Calculated properties

| Compound | Space group | System | Theory | Remark | Near-Fermi-level density of states (DOS, window half-width ≈ 0.2 eV) [states/eV per atom] |
|---|---|---|---|---|---|
| Al4 Ga4 Mg5(110) surface | I4/m, no. 87 | 7.7 Å film | PBEsol | doubtful | 0.390 |